Simulation summary

ZnPt(NH3)4(C2O4)2·4H2O (Immm) by r2SCAN+rVV10 => electron effective mass m* 23.00 m_0
ReRb2Br2Cl4 (I4/mmm) by r2SCAN+rVV10 => Re–Cl nearest-neighbor distance 2.36 Å, Re–Br nearest-neighbor distance 2.52 Å, Rb–Cl nearest-neighbor distance 3.56 Å
Ag2GeTe3 (Cmc2_1) by r2SCAN+rVV10 shifted to the HSE06 gap => refractive index in the long-wavelength limit 3.49, optical dielectric constant 12.2, index of refraction at 589 nm 3.27, optical anisotropy Δn in the long-wavelength limit 0.241, birefringence at 589 nm 0.478, photon energy at which the direct absorption coefficient reaches 1 μm⁻¹ 0.74 eV
Cu2As2O7 (C2/m) by r2SCAN shifted to the HSE06 gap => photon energy at which the direct absorption coefficient reaches 1 μm⁻¹ 4.25 eV, calculated absorption onset relative to the band gap 0.09 eV, photon energy at which the direct absorption coefficient reaches 10 μm⁻¹ 4.31 eV, direct optical absorption coefficient α at λ = 589 nm 0.00 per μm, η_max of an ideal 0.5 μm thick solar cell (direct transitions only) 0.0 %
MnDyGe (Pnma) by r2SCAN meta-GGA => reflectivity (450 nm) 46 %, reflectivity (550 nm) 44 %, reflectivity (633 nm) 43 %, reflectivity (650 nm) 44 %
Ca5(HAsO4)2(AsO4)2·4H2O (C2/c) by r2SCAN shifted to the HSE06 gap => refractive index in the long-wavelength limit 1.62, optical dielectric constant 2.62, index of refraction at 589 nm 1.63, optical anisotropy Δn in the long-wavelength limit 0.005, birefringence at 589 nm 0.005, Abbe value 60 [lab value: refractive index 1.61 (sainfeldite, at 589 nm)]
Cr3GaZn2Se8 (R-3m) by r2SCAN meta-GGA => hole effective mass in the ab plane 0.89 m_0, hole effective mass along the c axis 1.9 m_0
Zn11NiMg (C2/m) by r2SCAN meta-GGA => principal component of the electric field gradient at the magnesium site -0.40 ×10²¹ V/m², quadrupole asymmetry parameter for magnesium 0.63, size of the Mg NMR quadrupolar coupling C_Q 1.93 MHz, highest Mg NQR frequency 0.542 MHz, principal component of the electric field gradient at the nickel site 0.64 ×10²¹ V/m², quadrupole asymmetry parameter for nickel 0.89
Y2CuAu3Al4 (P-4m2) by r2SCAN meta-GGA => CIELAB lightness L* 74, a* (CIELAB colour) 10, colour coordinate b* 2, C* 10
NbTlK2O4 (Fmm2) by r2SCAN meta-GGA => energy separation ΔE to the next valence band 0.88 eV
cesium hexabromoselenate(IV) (Fm-3m) by r2SCAN+rVV10 => mean atomic volume 33.8 Å^3/atom
AuPt2Sc3 (P4/mmm) by r2SCAN meta-GGA => reflectivity (450 nm) 16 %, reflectivity (550 nm) 46 %, reflectivity (633 nm) 61 %, reflectivity (650 nm) 63 %
PdMnNaO4 (Imma) by r2SCAN+U => magnetic moment per atom 0.00 μB/atom
In4RhNiBa2 (Amm2) by r2SCAN meta-GGA => formation enthalpy -0.49 eV/atom
bonshtedtite (sodium iron carbonate phosphate) by r2SCAN+U => electron effective mass m* 1.60 m_0
K5RbI6 (C2/m) by r2SCAN+rVV10 => m*_DOS (electrons) 0.34 m_0, electron effective density of states (Nc) at 300 K 4.9e+18 cm⁻³, energy of the next conduction band above the lowest one 1.25 eV, hole effective mass m_p* 2.4 m_0, hole DOS mass m_dh 4.0 m_0, N_v at 300 K 2e+20 cm⁻³
BiGaCa2As (P2_1/m) by r2SCAN+rVV10 => average atomic basin volume of calcium from Bader analysis 15.6 Å³, average atomic basin volume of gallium from Bader analysis 25.4 Å³, average atomic basin volume of bismuth from Bader analysis 47.8 Å³, average atomic basin volume of arsenic from Bader analysis 37.1 Å³
CoMn3P4 (Pm) by r2SCAN meta-GGA => formation enthalpy -0.55 eV/atom
PbFCl-type strontium fluoride iodide by r2SCAN+rVV10 => calculated energy band gap 4.96 eV
In2CuPd4Sr (R-3m) by r2SCAN meta-GGA => ε″ (interband, 0.5 eV) 55, ε″ (interband, 0.75 eV) 26, ε″ (interband, 1 eV) 12, ε″ (interband, 1.25 eV) 13, ε″ (interband, 1.5 eV) 13, ε″ (interband, 2 eV) 9.7
RbLiBrCl (Cmcm) by r2SCAN+rVV10 => E above hull 3 meV per atom, E_coh 3.36 eV/atom, crystal density 3.08 g/cm³
La2MnRh3Sb4 (P-4m2) by r2SCAN meta-GGA => volume magnetization μ_0M 0.21 T, Fermi-level spin polarization -13 %
cesium sodium lanthanum chloride (C2/m) by r2SCAN+rVV10 => effective hole mass parallel to b 2.7 m_0, hole effective mass at 2° from the c axis 3.0 m_0, hole eff. mass (2° from bc-plane normal) 4.0 m_0
ZnAu4Sr (C2/m) by r2SCAN meta-GGA => abs. cross section per particle volume (small sphere in water, 400–700 nm) 29 μm²/μm³, abs. cross section per particle volume (small sphere in water, 700–1350 nm) 3.8 μm²/μm³